underdense amorphous InGaZnO<sub>4</sub> of density 5.53 g/cm³, O atom (bonded to 2 In and 1 Zn; to 3 In without the defect; 1.62 Å from the defect) at an O vacancy (charge +2; the missing O was bonded to 1 In, 1 Ga and 1 Zn; nearest metals Zn at 2.4 Å, In at 2.5 Å, Ga at 2.7 Å, Zn at 3.0 Å and In at 3.2 Å) / HSE06 on r2SCAN geometries (remark: such values missed their lab check; a learned potential made the glass) / C_Q (e²qQ/h) of ¹⁷O -5.84 MHz
amorphous In-Ga-Zn oxide (In:Ga:Zn = 10:1:1), O atom (bonded to 4 In at 2.11 to 2.23 Å), defect-free, quenched sample 3 / LAK on r2SCAN geometries (remark: such values missed their lab check; a learned potential made the glass) / C_Q (e²qQ/h) of ¹⁷O -1.65 MHz
amorphous In-Ga oxide (In:Ga = 1:1), O atom (bonded to 2 In and 1 Ga at 1.87 to 2.21 Å), defect-free, quenched sample 1 / HSE06 on r2SCAN geometries (remark: such values missed their lab check; a learned potential made the glass) / C_Q (e²qQ/h) of ¹⁷O 4.00 MHz
amorphous In-Ga-Zn oxide (In:Ga:Zn = 1:1:2), O atom (bonded to 2 In and 1 Zn; 2.71 Å from the defect) at interstitial H (charge -1; as H on metal; nearest metals Zn at 1.7 Å, In at 1.9 Å, Zn at 2.7 Å, Ga at 2.9 Å and Zn at 3.4 Å) / DFT-r2SCAN (remark: such values missed their lab check; a learned potential made the glass; usually not the lowest form at this charge; includes a lasting rearrangement of the glass) / C_Q (e²qQ/h) of ¹⁷O 5.03 MHz / η (EFG) 0.19
amorphous InGaZnO_x (In/Ga/Zn molar ratio 2/2/1), O atom (bonded to 1 In, 1 Ga and 1 Zn; 3.68 Å from the defect) at interstitial H (charge +1; as a hydroxyl; nearest metals In at 2.6 Å, In at 2.8 Å, In at 2.9 Å, In at 3.0 Å and Ga at 3.1 Å) / DFT-r2SCAN (remark: such values missed their lab check; a learned potential made the glass) / C_Q (e²qQ/h) of ¹⁷O 4.62 MHz / η (EFG) 0.67
indium gallium oxide (amorphous, 3 In per 1 Ga), O atom (bonded to 3 In; 2.77 Å from the defect) at an O vacancy holding one H (charge +1; as H on metal; the missing O was bonded to 1 In and 2 Ga; nearest metals Ga at 1.8 Å, Ga at 2.2 Å, In at 2.3 Å, In at 3.2 Å and Ga at 3.2 Å) / LAK on r2SCAN geometries (remark: such values missed their lab check; a learned potential made the glass) / C_Q (e²qQ/h) of ¹⁷O 5.51 MHz
amorphous InGaZnO_x (In/Ga/Zn molar ratio 3/1/1), O atom (bonded to 3 In and 1 Ga at 1.87 to 2.51 Å), defect-free, quenched sample 2 / LAK on r2SCAN geometries (remark: such values missed their lab check; a learned potential made the glass) / C_Q (e²qQ/h) of ¹⁷O 3.07 MHz
indium gallium oxide (amorphous, 1 In per 2 Ga), O atom (bonded to 1 In and 2 Ga; 3.71 Å from the defect) at an O vacancy (charge 0; the missing O was bonded to 1 In and 2 Ga; nearest metals Ga at 1.4 Å, Ga at 2.0 Å, In at 2.1 Å, Ga at 3.4 Å and Ga at 3.4 Å) / HSE06 on r2SCAN geometries (remark: such values missed their lab check; a learned potential made the glass) / C_Q (e²qQ/h) of ¹⁷O -4.79 MHz